First-principles data

| Compound | Symmetry | Theory | Magnetization M [Bohr magnetons per atom] |
|---|---|---|---|
| LiSiC | P$\bar{3}$m1 | HSE06 hybrid DFT | 0.00 |
| Li$_4$Cd$_2$P$_2$Se | P$\bar{3}$m1 | r²SCAN+D4 | 0.00 |
| BaZrS$_3$ | P6$_3$/mmc | r²SCAN+U | 0.00 |
| CsInSb$_2$As$_2$ | C2 | r2SCAN meta-GGA | 0.00 |
| TiNi8Ga3 | Pmma | r2SCAN meta-GGA | 0.00 |
| Sr$_3$Co$_4$Ge$_4$ | I$\bar{4}$3m | r2SCAN meta-GGA | 0.00 |
| KBaYS$_3$ | C2/m | r2SCAN meta-GGA | 0.00 |
| Bi7ScMo6O30 | R-3 | r²SCAN+U | 0.00 |